Crystal & Symmetry & System & Method & Work function Φ [eV] \\
\hline
FeCo4 & I4/mmm & (110) surface, 6.9 Å film & PBEsol & 4.72 \\
Hf5NbC6 (hafnium niobium carbide) & #12 & (010) facet, t_film = 4.9 Å & PW91 & 3.10 \\
Ti2WSi6 (titanium tungsten silicide) & - & thin film exposing the (100) face, thickness ≈ 8 Å, indexed as {001} in the underlying tetragonal cell, Al substituted for the outermost Si & PBE & 3.35 \\
(100)-oriented CeCu2SiGe surface & #107 & t_film = 4.1 Å & PBE+D3 & 3.90 \\
(100)-oriented CrB-type NiB surface & - & t_film = 8.7 Å & PBE & 4.94 \\
(010)-oriented ordered HfTa0.5Nb0.5C2 surface & #12 & t_film = 6.4 Å & PBE & 3.70 \\
ZrTe (zirconium telluride) & #187 & (11-20) facet, t_film = 3.8 Å & PBEsol & 4.25 \\
InAl4As4Sb & Imm2 & (010) surface, 6.2 Å film & PBE & 4.87 \\